First-principles data

| Formula | Symmetry | Method | Hole effective mass mh* harmonically averaged over directions [m_e] |
|---|---|---|---|
| LiAuCo2O4 | C2/m | GGA-PBEsol | 0.651 |